Simulation summary

Compound & Symmetry & Case & Method & Remark & Result \\
\hline
LaNiO$_{6}$Te & C2, #5 & - & r²SCAN+U and HSE06 & - & clamped-ion dielectric permittivity ε(∞) 4.24; ionic contribution to the dielectric constant 11.0; refractive index 2.06; Δn 0.262; optical reflectivity at photon energies below E$_{g}$ 0.120; electronic contribution to the polarizability 14.7 Å³ per formula unit \\
BiCa & P6$_{3}$/mmc, #194 & - & PBEsol with spin–orbit coupling & - & resistivity ρ at 300 K 18.0 uOhm cm \\
ilmenite lithium metaniobate & - & conduction-band electrons & r²SCAN with spin–orbit coupling & - & S at carrier concentration 1e+18 cm⁻³ and T = 600 K -843 μV/K; S at carrier concentration 1e+19 cm⁻³ and T = 600 K -645 μV/K; S at carrier concentration 1e+20 cm⁻³ and T = 600 K -446 μV/K; S at carrier concentration 1e+21 cm⁻³ and T = 600 K -248 μV/K \\
MnSbSe$_{4}$ & C2/m, #12 & at 600 kelvin & r²SCAN+rVV10 & metallic, and in good metals electrons carry most of the heat; the lattice part leaves out scattering by electrons, so may be too high & κ$_{ph}$ ∥ a 0.74 W/(m K); κ$_{lat}$ (b axis) 5.3 W/(m K); κ$_{L}$,c 4.3 W/(m K) \\